DFT results

Within GGA-PBEsol, Nb2CuZn3 (P63/mmc) is found to have a frequency of the lowest Γ-point optical mode (negative values denote imaginary frequencies) of 94.46 cm^-1.
Within PET-OMAD-S (machine-learned potential), In4GaTe4Se (Imm2) is found to have a frequency of the lowest Γ-point optical mode (negative values denote imaginary frequencies) of 20.00 cm^-1.
tetragonal CaAl₂Se₄ (I422) was studied in GGA-PBEsol, where its frequency of the lowest Γ-point optical mode (negative values denote imaginary frequencies) equals 58.97 cm^-1.
rhombohedral In₅AsSb₄ (R3̄m) was studied in GGA-PBEsol, where its frequency of the lowest Γ-point optical mode (negative values denote imaginary frequencies) equals 38.05 cm^-1.
rhombohedral PdPbF₆ (R3̄m) was studied in GGA-PBEsol, where its frequency of the lowest Γ-point optical mode (negative values denote imaginary frequencies) equals -53.37 cm^-1.
Within Stillinger-Weber (force field), orthorhombic Cd₂HgS₂Se (Imm2) is found to have a frequency of the lowest Γ-point optical mode (negative values denote imaginary frequencies) of 74.49 cm^-1.
Within PET-OMat-S (machine-learned potential), trigonal LaZrNi₂Ge₂ (P3̄m1) is found to have a frequency of the lowest Γ-point optical mode (negative values denote imaginary frequencies) of 44.87 cm^-1.
monoclinic Ta₁₀Nb (C2/m) was studied in GGA-PBEsol, where its frequency of the lowest Γ-point optical mode (negative values denote imaginary frequencies) equals 74.32 cm^-1.